According to HSE06 hybrid DFT, a Na(Mg)-N(O) pair in MgO (charge -1, spin 1/2, about C4v symmetry, nucleus: Mg with 5 O at 2.05 to 2.11 Å and 1 N at 2.10 Å, 2.1 Å from the atom with the most spin) has a ²⁵Mg quadrupolar coupling constant C_Q of 0.95 MHz, an atomic spin population (Voronoi partitioning) of 0.051 electrons, a spin-up minus spin-down s occupation in the atom's PAW sphere of 0.006 electrons, a p-orbital spin population in the atom's PAW sphere of 0.011 electrons and an atomic d spin population ρ_d (PAW sphere) of 0.007 electrons.